DFT results

According to r2SCAN, an In atom (bonded to 5 O; 3.67 Å from the defect) at an O vacancy (charge +2; the missing O was bonded to 1 In, 1 Ga and 1 Zn; nearest metals Ga at 2.3 Å, In at 2.5 Å, Zn at 2.7 Å, Ga at 2.7 Å and Ga at 3.2 Å) in amorphous InGaZnO$_4$ (remark: not checked against measurements; a learned potential made the glass; without the cell's charged background, about 0.2 eV higher per unit of positive charge; with the core hole its sign may differ) has an initial-state In 1s binding-energy shift (relative to its element's mean in the defect-free film) of 0.43 eV and an initial-state In 1s binding-energy shift (relative to the same atom without the defect) of 0.32 eV.